First-principles data

Q: What does r2SCAN give for the (111) surface of ZnSe in F-43m (19.6 Å slab, with a stepped cut in a cell of 8.02 × 8.02 Å at 60°, on one of the slab's two faces, for the Se atom 0.72 Å below the outermost atom) (remark: may depend on the slab's thickness)?
A: The Bader charge is -0.77 e and the minimum Se-Zn distance is 2.397 Å.

Q: What does r2SCAN give for the (11-20) surface of tantalum nitride TaN in P-6m2 (stepped WC-type slab (16.1 Å thick, 2.88 × 10.17 Å lateral cell), one of its two surfaces, the Ta atom nearest the surface) (remark: r2SCAN probably overstates the clean faces' magnetism)?
A: The Bader charge is 1.47 e, the minimum Ta-N distance is 2.079 Å and the atomic moment μ_at is 0.08 Bohr magnetons.